Relaxed structures from a DFT study of Li on Al's site in Ga3AlAs4 (P-43m)

They can include metastable forms and reference structures, such as a clean host or a free molecule. Learned potentials proposed many of the starting structures, and made any amorphous part.

A periodic cell (Al5As24Ga18Li, charge -2), relaxed in r2SCAN:
48
Lattice="-5.6712 -5.6712 5.6712 -5.6712 5.6712 5.6712 -5.6712 0 -11.3425" pbc="T T T"
As -7.082 1.403 -7.114
Li -11.344 -5.662 -5.666
Al -5.669 0.01 -5.691
Ga -8.529 2.837 -5.74
Ga -8.533 -2.853 -5.622
As -9.948 -4.27 -4.271
As -7.077 -1.399 -4.256
As -9.933 1.429 -4.258
As -12.727 4.264 -4.284
Ga -11.299 -2.851 -2.861
Ga -5.664 -2.812 -2.821
Ga -8.516 0.014 -2.846
Ga -2.81 0.055 -2.82
Ga -11.41 2.837 -2.847
As -7.083 -4.244 -1.404
As -9.937 -1.391 -1.408
As -4.229 -1.414 -1.411
As -12.781 1.404 -1.401
As -7.086 1.429 -1.423
As -9.931 4.253 -1.432
Ga -8.508 -2.809 -0.002
Al -11.362 0.01 0.014
Al -5.655 0.01 -0.014
Ga -8.51 2.855 -0.003
As -9.931 -4.243 1.402
As -12.787 -1.414 1.41
As -7.079 -1.391 1.407
As -9.93 1.428 1.421
As -4.233 1.405 1.399
As -7.086 4.251 1.429
Ga -11.352 -2.813 2.818
Ga -2.814 -0.07 2.805
Ga -8.5 0.013 2.844
Ga -14.205 0.056 2.817
Ga -5.606 2.838 2.844
Ga -5.715 -2.851 2.857
As -7.064 -4.272 4.268
As -9.939 -1.4 4.254
As -4.26 -1.422 4.261
As -7.081 1.429 4.255
As -4.292 4.268 4.284
Ga -8.48 -2.854 5.617
Al -11.348 0.009 5.69
Al -5.673 -0.007 5.671
Ga -8.488 2.836 5.735
As -7.085 -1.423 7.08
As -9.933 1.403 7.11
Ga -8.532 -0.069 8.534

A periodic cell (Al5As24Ga18Li, atomic moments summing to 1.1 μB), relaxed in r2SCAN with forces of up to 0.11 eV/Å left:
48
Lattice="-5.6712 -5.6712 5.6712 -5.6712 5.6712 5.6712 -5.6712 0 -11.3425" pbc="T T T"
As -7.098 1.407 -7.09
Li -11.332 -5.652 -5.657
Ga -8.495 -2.839 -5.696
Al -5.669 -0.002 -5.687
Ga -8.532 2.859 -5.719
As -7.085 -1.413 -4.257
As -9.927 1.438 -4.266
As -9.851 -4.192 -4.182
Ga -8.516 0.009 -2.854
Ga -11.367 2.855 -2.861
Ga -11.364 -2.842 -2.834
Ga -5.671 -2.836 -2.835
Ga -2.845 -0.024 -2.845
Ga -5.676 2.838 -2.841
As -7.087 -4.248 -1.41
As -15.6 -1.365 -1.409
As -9.926 -1.406 -1.417
As -4.259 -1.429 -1.415
As -12.762 1.405 -1.436
As -7.085 1.41 -1.42
As -9.927 4.242 -1.417
Ga -8.51 -2.829 -0.003
Al -11.354 0.007 0.006
Al -5.663 0.001 -0.003
Ga -8.505 2.828 -0.002
As -9.931 -4.25 1.408
As -12.761 -1.429 1.408
As -7.09 -1.415 1.42
As -1.439 -1.386 1.426
As -9.926 1.413 1.418
As -4.257 1.41 1.427
As -7.087 4.243 1.418
Ga -5.648 -2.85 2.836
Ga -14.169 -0.026 2.843
Ga -8.498 0.009 2.85
Ga -2.844 -0.032 2.835
Ga -5.634 2.862 2.857
As -7.16 -4.205 4.195
As -9.932 -1.409 4.252
As -4.271 -1.416 4.27
As -7.082 1.439 4.255
Ga -8.521 -2.838 5.679
Al -11.348 -0.003 5.683
Al -5.674 0.017 5.671
Ga -8.488 2.851 5.698
As -7.074 -1.419 7.067
As -9.916 1.402 7.089
Ga -8.505 -0.05 8.504

A periodic cell (Al5As24Ga18Li, charge -1, atomic moments summing to 0.6 μB), relaxed in r2SCAN with forces of up to 0.13 eV/Å left:
48
Lattice="-5.6712 -5.6712 5.6712 -5.6712 5.6712 5.6712 -5.6712 0 -11.3425" pbc="T T T"
As -7.093 1.39 -7.104
Ga -8.507 -2.834 -5.706
Al -5.657 0.003 -5.69
Ga -8.527 2.829 -5.736
As -7.082 -1.412 -4.262
As -9.93 1.426 -4.263
As -12.72 4.269 -4.263
As -9.866 -4.189 -4.2
Ga -8.514 0.009 -2.858
Ga -11.395 2.829 -2.851
Ga -11.377 -2.836 -2.849
Ga -5.655 -2.818 -2.83
Ga -2.795 0.044 -2.814
As -7.094 -4.242 -1.423
As -15.61 -1.39 -1.379
As -9.933 -1.405 -1.428
As -4.226 -1.416 -1.416
As -12.771 1.388 -1.428
As -7.079 1.42 -1.43
As -9.931 4.231 -1.422
Ga -8.512 -2.817 -0.008
Al -11.357 0.003 0.007
Al -5.647 0.012 -0.017
Ga -8.494 2.839 0.002
As -9.922 -4.252 1.403
As -12.767 -1.437 1.395
As -7.082 -1.389 1.39
As -9.927 1.42 1.411
As -4.229 1.413 1.402
As -7.08 4.252 1.43
Ga -11.34 -2.829 2.818
Ga -5.715 -2.841 2.831
Ga -2.817 -0.064 2.805
Ga -14.182 -0.028 2.826
Ga -8.5 0.009 2.836
Ga -5.613 2.846 2.852
As -9.941 -1.397 4.245
As -4.274 -1.414 4.24
As -7.082 1.431 4.25
As -7.057 -4.237 4.267
Ga -8.496 -2.844 5.614
Li -5.69 -5.662 5.657
Al -11.35 0.004 5.68
Al -5.672 0.001 5.664
Ga -8.475 2.843 5.726
As -7.099 -1.412 7.059
As -9.938 1.41 7.096
Ga -8.535 -0.064 8.517

A periodic cell (Al11As48Ga36Li, charge -2), relaxed in r2SCAN:
96
Lattice="5.6712 11.3425 5.6712 5.6712 5.6712 -11.3425 -5.6712 11.3425 -5.6712" pbc="T T T"
As 1.408 15.594 -12.785
Ga 2.821 14.175 -11.361
Al -0.003 16.998 -11.357
Ga 2.842 19.849 -11.347
As 4.254 9.897 -9.929
As 1.412 12.747 -9.937
As -1.42 15.588 -9.928
As 4.259 15.581 -9.936
As 1.415 18.423 -9.935
As 4.251 21.273 -9.923
Ga 5.73 8.473 -8.526
Ga 2.844 11.323 -8.521
Ga -0.013 14.148 -8.504
Ga 5.688 14.176 -8.494
Ga 2.844 17.003 -8.515
Ga -0.002 19.84 -8.509
Ga 5.68 19.845 -8.513
Ga 2.832 22.684 -8.496
Ga 5.604 25.531 -8.533
As 4.258 7.074 -7.106
As 1.417 9.917 -7.093
As 7.088 9.939 -7.081
As -1.434 12.745 -7.087
As 4.257 12.747 -7.087
As 1.414 15.588 -7.104
As 7.11 15.592 -7.085
As 4.267 18.417 -7.094
As 1.415 21.256 -7.086
As 7.085 21.274 -7.096
As 4.254 24.087 -7.071
Ga 2.839 8.476 -5.685
Al -0.014 11.327 -5.676
Al 5.671 11.331 -5.659
Ga 2.835 14.169 -5.674
Al 0.014 17.002 -5.673
Al 5.691 16.999 -5.671
Ga 2.854 19.838 -5.671
Ga 8.53 19.811 -5.732
Al 5.67 22.665 -5.681
Ga 2.819 25.49 -5.659
Ga -2.854 14.145 -5.615
Ga 8.531 14.19 -5.608
As 1.407 7.076 -4.261
As -1.44 9.922 -4.265
As 4.24 9.916 -4.258
As -4.288 12.733 -4.291
As 1.409 12.751 -4.26
As -1.408 15.61 -4.257
As 4.259 15.585 -4.259
As 9.938 15.61 -4.273
As 1.426 18.418 -4.275
As 7.11 18.415 -4.264
As 4.277 21.256 -4.264
As 7.07 12.747 -4.248
Ga -0.018 8.503 -2.851
Ga -2.867 11.392 -2.869
Ga 8.526 16.939 -2.855
Ga 5.685 19.819 -2.853
Ga 2.822 5.651 -2.829
Ga 2.828 11.332 -2.828
Ga -0.002 14.178 -2.831
Ga 5.674 14.167 -2.82
Ga -2.818 17.024 -2.82
Ga 2.849 17.013 -2.842
Ga 0.066 19.862 -2.813
Ga 2.817 22.61 -2.819
As 1.414 4.227 -1.42
As -1.414 7.075 -1.416
As 4.257 7.075 -1.417
As 1.408 9.911 -1.414
As -1.411 12.749 -1.413
As 4.251 12.746 -1.408
As 1.422 15.602 -1.422
As 7.081 15.585 -1.397
As 4.274 18.415 -1.42
As -1.407 18.45 -1.409
As 1.4 21.282 -1.405
Ga 2.811 19.86 -0.068
Al 0 5.64 0
Ga 2.85 8.505 0.015
Al 0.001 11.343 0
Al 5.673 11.328 0.018
Ga 2.831 14.174 0.006
Al 0.001 17.019 -0.001
Al 5.663 16.994 -0.003
Li 0.005 22.652 0.005
As 1.412 7.079 1.41
As 4.259 9.921 1.437
As 1.413 12.746 1.411
As 7.08 12.744 1.436
As 4.247 15.603 1.412
As 1.406 18.45 1.404
Ga 2.817 17.018 2.817
Ga 2.872 11.392 2.871
Ga 5.611 14.14 2.857
As 4.295 12.723 4.292

A periodic cell (Al11As48Ga36Li, charge -1, atomic moments summing to 0.6 μB), relaxed in r2SCAN:
96
Lattice="5.6712 11.3425 5.6712 5.6712 5.6712 -11.3425 -5.6712 11.3425 -5.6712" pbc="T T T"
As 1.422 15.598 -12.776
Ga 2.834 14.185 -11.35
Al 0.003 16.998 -11.35
Al 0.008 11.335 -11.335
Ga 2.845 19.852 -11.341
As 4.268 9.905 -9.925
As 1.426 12.755 -9.923
As -1.419 15.59 -9.917
As 4.261 15.591 -9.922
As 1.417 18.423 -9.932
As 4.257 21.273 -9.919
Ga 5.742 8.484 -8.529
Ga 2.857 11.328 -8.513
Ga -0.01 14.156 -8.495
Ga 5.693 14.183 -8.492
Ga 2.843 17.011 -8.506
Ga 0.005 19.838 -8.503
Ga 5.683 19.853 -8.506
Ga 2.837 22.683 -8.494
Ga 5.633 25.532 -8.514
As 4.274 7.083 -7.1
As 1.427 9.92 -7.091
As 7.098 9.933 -7.082
As -1.429 12.752 -7.069
As 4.266 12.753 -7.086
As 1.424 15.582 -7.096
As 7.115 15.597 -7.085
As 4.271 18.423 -7.087
As 1.418 21.259 -7.079
As 7.092 21.275 -7.086
As 4.254 24.085 -7.061
Al 0.009 5.664 -5.664
Ga 2.848 8.487 -5.681
Al -0.007 11.326 -5.669
Al 5.672 11.326 -5.663
Ga 2.841 14.167 -5.666
Al 0.009 16.996 -5.672
Al 5.695 17.005 -5.667
Ga 2.848 19.84 -5.665
Ga 8.546 19.831 -5.725
Ga 2.827 25.505 -5.653
Ga -2.858 14.153 -5.602
Ga 8.524 14.183 -5.622
As -1.433 9.927 -4.251
As -4.291 12.72 -4.29
As 1.412 12.752 -4.256
As 4.265 15.588 -4.255
As 9.93 15.582 -4.252
As 1.425 18.408 -4.272
As 7.117 18.427 -4.267
As 4.265 21.26 -4.25
As 1.421 7.084 -4.247
As 4.249 9.912 -4.249
As 7.073 12.737 -4.248
As -1.41 15.603 -4.246
Ga -2.86 11.407 -2.861
Ga 8.537 16.985 -2.852
Ga -2.842 5.683 -2.843
Ga 2.83 5.657 -2.816
Ga -0.007 8.514 -2.839
Ga 2.837 11.34 -2.829
Ga 0.003 14.18 -2.826
Ga 5.679 14.169 -2.824
Ga -2.816 17.026 -2.817
Ga 2.85 17.012 -2.835
Ga 5.69 19.834 -2.845
Ga 0.053 19.855 -2.819
Ga 2.82 22.652 -2.806
As 1.419 4.233 -1.404
As -1.411 7.084 -1.413
As 4.258 7.081 -1.407
As 1.422 9.921 -1.412
As -1.408 12.756 -1.409
As 4.257 12.753 -1.403
As 1.424 15.602 -1.416
As 7.094 15.588 -1.407
As -1.404 18.442 -1.406
As 4.283 18.414 -1.419
As 1.417 21.255 -1.411
Al 0.005 5.658 0.005
Ga 2.852 8.512 0.021
Al 0.004 11.344 0.003
Al 5.676 11.334 0.021
Ga 2.836 14.183 0.01
Al 0.008 17.022 0.008
Ga 2.829 19.86 -0.042
Li 0 22.643 -0.001
As 1.421 7.082 1.419
As 4.26 9.926 1.442
As 1.412 12.755 1.41
As 7.077 12.753 1.444
As 4.259 15.603 1.419
As 1.418 18.445 1.416
Ga 2.868 11.404 2.867
Ga 5.62 14.159 2.873
As 4.299 12.716 4.298

A periodic cell (Al5As24Ga18Li, charge -1, net moment 1 μB), relaxed in HSE06 with forces of up to 0.15 eV/Å left:
48
Lattice="-5.6712 -5.6712 5.6712 -5.6712 5.6712 5.6712 -5.6712 0 -11.3425" pbc="T T T"
As -7.098 1.377 -7.107
Ga -8.496 -2.823 -5.728
Al -5.654 0.003 -5.693
Ga -8.525 2.83 -5.742
As -7.081 -1.412 -4.266
As -9.93 1.431 -4.266
As -12.716 4.276 -4.267
As -9.831 -4.159 -4.169
Ga -8.515 0.011 -2.861
Ga -11.404 2.827 -2.855
Ga -11.397 -2.827 -2.841
Ga -5.654 -2.819 -2.833
Ga -2.795 0.054 -2.809
As -7.09 -4.245 -1.424
As -15.608 -1.382 -1.373
As -9.931 -1.407 -1.428
As -4.22 -1.419 -1.42
As -12.769 1.375 -1.428
As -7.084 1.417 -1.429
As -9.938 4.221 -1.425
Ga -8.51 -2.822 -0.008
Al -11.357 -0.001 0.01
Al -5.645 0.01 -0.025
Ga -8.493 2.842 0.004
As -9.925 -4.254 1.402
As -12.766 -1.446 1.394
As -7.084 -1.384 1.382
As -9.925 1.418 1.411
As -4.232 1.408 1.398
As -7.084 4.251 1.439
Ga -11.338 -2.831 2.824
Ga -5.725 -2.845 2.825
Ga -2.827 -0.071 2.801
Ga -14.17 -0.045 2.839
Ga -8.495 0.012 2.839
Ga -5.604 2.851 2.853
As -9.947 -1.389 4.245
As -4.29 -1.416 4.239
As -7.05 -4.242 4.276
As -7.081 1.443 4.251
Ga -8.505 -2.848 5.604
Li -5.676 -5.651 5.672
Al -11.356 0 5.685
Al -5.674 0.008 5.662
Ga -8.478 2.845 5.734
As -7.101 -1.415 7.044
As -9.942 1.404 7.097
Ga -8.535 -0.069 8.509

A periodic cell (Al5As24Ga18Li, charge -2), relaxed in HSE06:
48
Lattice="-5.6712 -5.6712 5.6712 -5.6712 5.6712 5.6712 -5.6712 0 -11.3425" pbc="T T T"
As -7.082 1.403 -7.114
Li -11.344 -5.662 -5.666
Al -5.669 0.01 -5.691
Ga -8.529 2.837 -5.74
Ga -8.533 -2.853 -5.622
As -9.948 -4.27 -4.271
As -7.077 -1.399 -4.256
As -9.933 1.429 -4.258
As -12.727 4.264 -4.284
Ga -11.299 -2.851 -2.861
Ga -5.664 -2.812 -2.821
Ga -8.516 0.014 -2.846
Ga -2.81 0.055 -2.82
Ga -11.41 2.837 -2.847
As -7.083 -4.244 -1.404
As -9.937 -1.391 -1.408
As -4.229 -1.414 -1.411
As -12.781 1.404 -1.401
As -7.086 1.429 -1.423
As -9.931 4.253 -1.432
Ga -8.508 -2.809 -0.002
Al -11.362 0.01 0.014
Al -5.655 0.01 -0.014
Ga -8.51 2.855 -0.003
As -9.931 -4.243 1.402
As -12.787 -1.414 1.41
As -7.079 -1.391 1.407
As -9.93 1.428 1.421
As -4.233 1.405 1.399
As -7.086 4.251 1.429
Ga -11.352 -2.813 2.818
Ga -2.814 -0.07 2.805
Ga -8.5 0.013 2.844
Ga -14.205 0.056 2.817
Ga -5.606 2.838 2.844
Ga -5.715 -2.851 2.857
As -7.064 -4.272 4.268
As -9.939 -1.4 4.254
As -4.26 -1.422 4.261
As -7.081 1.429 4.255
As -4.292 4.268 4.284
Ga -8.48 -2.854 5.617
Al -11.348 0.009 5.69
Al -5.673 -0.007 5.671
Ga -8.488 2.836 5.735
As -7.085 -1.423 7.08
As -9.933 1.403 7.11
Ga -8.532 -0.069 8.534

A periodic cell (Al5As24Ga18Li, charge -1, net moment 1 μB), relaxed in HSE06:
48
Lattice="-5.6712 -5.6712 5.6712 -5.6712 5.6712 5.6712 -5.6712 0 -11.3425" pbc="T T T"
As -9.93 -1.416 -7.079
As -7.085 1.41 -7.122
Al -5.676 0.018 -5.674
Ga -8.532 -2.837 -5.618
Ga -8.478 2.801 -5.628
As -9.922 -4.298 -4.288
As -7.079 -1.397 -4.25
As -12.724 4.267 -4.288
As -9.953 1.422 -4.234
Ga -11.29 -2.867 -2.876
Ga -14.144 0.043 -2.857
Ga -5.672 -2.811 -2.814
Ga -8.509 0.012 -2.835
Ga -2.835 0.061 -2.813
Ga -11.406 2.861 -2.834
As -15.459 -1.552 -1.551
As -7.08 -4.241 -1.391
As -9.929 -1.409 -1.42
As -4.243 -1.401 -1.4
As -12.757 1.425 -1.377
As -7.09 1.432 -1.412
As -9.941 4.27 -1.418
Ga -8.505 -2.81 0.009
Al -11.343 -0.004 0.008
Al -5.668 0.018 -0.001
Ga -8.528 2.849 -0.004
As -9.935 -4.237 1.406
As -12.763 -1.394 1.439
As -7.082 -1.387 1.417
As -9.94 1.429 1.426
As -4.229 1.419 1.415
As -7.12 4.273 1.414
Ga -11.345 -2.824 2.836
Ga -2.817 -0.067 2.811
Ga -8.514 0.008 2.842
Ga -14.197 0.057 2.843
Ga -5.728 2.809 2.808
Ga -5.722 -2.837 2.867
As -7.049 -4.293 4.259
As -9.93 -1.412 4.262
As -7.112 1.42 4.28
Ga -8.47 -2.863 5.618
Li -5.651 5.639 5.649
Al -11.343 -0.002 5.684
Al -5.668 -0.004 5.668
Ga -8.507 2.858 5.739
As -7.08 -1.43 7.081
As -9.957 1.423 7.1

A periodic cell (Al5As24Ga18Li, net moment 2 μB), relaxed in HSE06 with forces of up to 0.12 eV/Å left:
48
Lattice="-5.6712 -5.6712 5.6712 -5.6712 5.6712 5.6712 -5.6712 0 -11.3425" pbc="T T T"
As -9.939 -1.415 -7.073
As -7.121 1.391 -7.086
Li -11.323 -5.555 -5.686
Ga -8.459 -2.827 -5.737
Al -5.67 -0.002 -5.696
Ga -8.549 2.859 -5.723
As -7.079 -1.413 -4.26
As -9.939 1.434 -4.267
As -4.264 1.41 -4.268
As -9.772 -4.125 -4.107
Ga -2.876 -0.07 -2.87
Ga -8.524 0.008 -2.861
Ga -11.392 2.867 -2.883
Ga -11.403 -2.832 -2.8
Ga -14.186 -0.063 -2.822
Ga -5.674 2.828 -2.836
As -9.928 -1.411 -1.412
As -4.263 -1.448 -1.398
As -15.626 -1.344 -1.381
As -12.744 1.392 -1.448
As -7.09 1.396 -1.425
As -9.94 4.223 -1.416
Ga -8.51 -2.84 -0.003
Al -11.354 0.005 0.012
Al -5.663 0.001 -0.005
Ga -8.507 2.817 -0.004
As -12.755 -1.447 1.399
As -7.091 -1.421 1.417
As -1.384 -1.333 1.37
As -9.922 1.402 1.425
As -4.269 1.394 1.448
As -7.08 4.225 1.413
Ga -5.604 -2.837 2.803
Ga -2.829 -0.064 2.817
Ga -11.342 2.828 2.834
Ga -14.143 -0.07 2.87
Ga -8.491 0.008 2.858
Ga -5.627 2.867 2.877
As -7.243 -4.132 4.111
As -9.94 -1.409 4.256
As -12.753 1.411 4.265
As -7.079 1.436 4.267
Ga -8.559 -2.825 5.724
Al -11.351 -0.001 5.694
Al -5.677 0.006 5.674
Ga -8.466 2.861 5.722
As -7.081 -1.421 7.075
As -9.897 1.388 7.081

A periodic cell (Al5As24Ga18Li, charge -1, net moment 1 μB), relaxed in DD-RSH-CAM with forces of up to 0.11 eV/Å left:
48
Lattice="-5.6712 -5.6712 5.6712 -5.6712 5.6712 5.6712 -5.6712 0 -11.3425" pbc="T T T"
As -7.094 1.375 -7.105
Ga -8.499 -2.825 -5.725
Al -5.653 0.003 -5.693
Ga -8.526 2.83 -5.742
As -7.077 -1.409 -4.271
As -9.932 1.43 -4.268
As -12.71 4.282 -4.271
As -9.844 -4.171 -4.182
Ga -8.516 0.009 -2.861
Ga -11.404 2.827 -2.855
Ga -11.394 -2.829 -2.844
Ga -5.656 -2.819 -2.832
Ga -2.793 0.053 -2.807
As -7.088 -4.251 -1.422
As -15.613 -1.375 -1.366
As -9.937 -1.404 -1.424
As -4.221 -1.418 -1.417
As -12.768 1.374 -1.425
As -7.082 1.414 -1.428
As -9.939 4.224 -1.423
Ga -8.51 -2.822 -0.009
Al -11.357 0 0.012
Al -5.644 0.01 -0.025
Ga -8.494 2.841 0.004
As -9.925 -4.257 1.4
As -12.765 -1.443 1.393
As -7.081 -1.381 1.379
As -9.928 1.416 1.41
As -4.234 1.407 1.397
As -7.081 4.253 1.438
Ga -11.337 -2.832 2.823
Ga -5.723 -2.843 2.825
Ga -2.825 -0.071 2.801
Ga -14.175 -0.043 2.835
Ga -8.495 0.011 2.839
Ga -5.604 2.852 2.855
As -9.949 -1.387 4.248
As -4.291 -1.413 4.242
As -7.044 -4.244 4.281
As -7.079 1.441 4.254
Ga -8.504 -2.847 5.606
Li -5.68 -5.652 5.67
Al -11.356 0.001 5.686
Al -5.674 0.009 5.663
Ga -8.476 2.847 5.734
As -7.098 -1.412 7.043
As -9.943 1.402 7.095
Ga -8.535 -0.069 8.511

A periodic cell (Al5As24Ga18Li, charge -2), relaxed in DD-RSH-CAM:
48
Lattice="-5.6712 -5.6712 5.6712 -5.6712 5.6712 5.6712 -5.6712 0 -11.3425" pbc="T T T"
As -7.079 1.395 -7.118
Li -11.345 -5.657 -5.667
Al -5.663 0.007 -5.703
Ga -8.526 2.839 -5.749
Ga -8.531 -2.851 -5.621
As -9.955 -4.271 -4.278
As -7.069 -1.389 -4.264
As -9.935 1.438 -4.262
As -12.72 4.271 -4.291
Ga -11.297 -2.85 -2.858
Ga -5.668 -2.812 -2.822
Ga -14.2 -0.078 -2.81
Ga -8.52 0.012 -2.848
Ga -2.809 0.063 -2.819
Ga -11.418 2.835 -2.846
As -7.076 -4.25 -1.397
As -9.942 -1.384 -1.398
As -4.223 -1.415 -1.415
As -12.783 1.394 -1.394
As -7.085 1.425 -1.424
As -9.929 4.249 -1.442
Ga -8.508 -2.812 -0.001
Al -11.367 0.008 0.024
Al -5.65 0.009 -0.024
Ga -8.508 2.856 -0.002
As -9.939 -4.249 1.396
As -12.793 -1.416 1.413
As -7.074 -1.384 1.396
As -9.93 1.425 1.421
As -4.231 1.395 1.393
As -7.087 4.248 1.439
Ga -11.348 -2.812 2.82
Ga -2.816 -0.078 2.808
Ga -8.496 0.012 2.846
Ga -14.205 0.063 2.816
Ga -5.597 2.836 2.844
Ga -5.717 -2.849 2.854
As -7.056 -4.273 4.274
As -9.946 -1.39 4.262
As -4.268 -1.423 4.269
As -7.08 1.437 4.259
As -4.3 4.277 4.291
Ga -8.482 -2.853 5.615
Al -11.354 0.006 5.702
Al -5.673 0 5.671
Ga -8.492 2.837 5.743
As -7.076 -1.424 7.071
As -9.936 1.394 7.115

A periodic cell (Al5As24Ga18Li, charge -1, net moment 1 μB), relaxed in DD-RSH-CAM:
48
Lattice="-5.6712 -5.6712 5.6712 -5.6712 5.6712 5.6712 -5.6712 0 -11.3425" pbc="T T T"
As -9.932 -1.413 -7.077
As -7.084 1.407 -7.119
Al -5.676 0.018 -5.675
Ga -8.532 -2.837 -5.62
Ga -8.481 2.804 -5.631
As -9.925 -4.304 -4.294
As -7.077 -1.394 -4.254
As -9.955 1.421 -4.236
Ga -11.292 -2.869 -2.878
Ga -14.145 0.041 -2.855
Ga -5.672 -2.811 -2.814
Ga -8.511 0.011 -2.835
Ga -2.834 0.061 -2.813
Ga -11.407 2.863 -2.835
As -15.469 -1.54 -1.541
As -7.077 -4.246 -1.388
As -9.933 -1.408 -1.418
As -4.244 -1.399 -1.399
As -12.754 1.422 -1.375
As -7.088 1.43 -1.409
As -9.943 4.272 -1.417
Ga -8.505 -2.81 0.009
Al -11.344 -0.005 0.008
Al -5.667 0.018 -0.003
Ga -8.528 2.848 -0.004
As -9.937 -4.241 1.403
As -12.761 -1.393 1.437
As -7.078 -1.384 1.414
As -9.942 1.425 1.424
As -4.232 1.417 1.412
As -7.118 4.275 1.413
Ga -11.345 -2.824 2.836
Ga -2.817 -0.067 2.809
Ga -8.513 0.008 2.843
Ga -14.197 0.056 2.842
Ga -5.726 2.812 2.811
Ga -5.721 -2.837 2.867
As -7.042 -4.3 4.264
As -9.931 -1.411 4.267
As -7.109 1.419 4.283
Ga -8.467 -2.865 5.619
Li -5.65 5.639 5.648
Al -11.343 -0.003 5.686
Al -5.668 -0.002 5.668
Ga -8.506 2.859 5.74
As -7.047 4.274 7.048
As -7.077 -1.427 7.078
As -9.959 1.42 7.098

A periodic cell (Al5As24Ga18Li, net moment 2 μB), relaxed in DD-RSH-CAM:
48
Lattice="-5.6712 -5.6712 5.6712 -5.6712 5.6712 5.6712 -5.6712 0 -11.3425" pbc="T T T"
As -7.096 1.394 -7.083
Li -11.331 -5.628 -5.661
Ga -8.486 -2.837 -5.709
Al -5.665 -0.007 -5.686
Ga -8.534 2.861 -5.727
As -7.084 -1.411 -4.261
As -9.929 1.441 -4.27
As -4.263 1.415 -4.264
As -9.841 -4.178 -4.171
Ga -8.519 0.01 -2.856
Ga -2.849 -0.036 -2.851
Ga -11.375 2.859 -2.869
Ga -11.376 -2.837 -2.824
Ga -14.174 -0.057 -2.838
Ga -5.676 2.836 -2.837
As -7.084 -4.252 -1.412
As -9.928 -1.405 -1.412
As -4.259 -1.432 -1.408
As -15.611 -1.346 -1.395
As -12.753 1.395 -1.437
As -7.086 1.403 -1.416
As -9.934 4.237 -1.418
Ga -8.509 -2.833 -0.002
Al -11.355 0.003 0.008
Al -5.663 -0.002 -0.005
Ga -8.506 2.827 -0.002
As -12.759 -1.435 1.402
As -7.087 -1.414 1.417
As -1.427 -1.361 1.411
As -9.927 1.404 1.415
As -4.264 1.4 1.427
As -7.078 4.237 1.417
Ga -5.636 -2.85 2.826
Ga -14.164 -0.038 2.846
Ga -2.847 -0.037 2.837
Ga -11.34 2.835 2.832
Ga -8.495 0.009 2.853
Ga -5.626 2.865 2.864
As -7.173 -4.193 4.186
As -9.939 -1.403 4.258
As -4.28 -1.415 4.277
As -7.078 1.441 4.26
Ga -8.533 -2.833 5.691
Al -11.354 -0.002 5.684
Al -5.674 0.022 5.672
Ga -8.483 2.854 5.706
As -7.067 -1.416 7.059
As -9.914 1.39 7.084
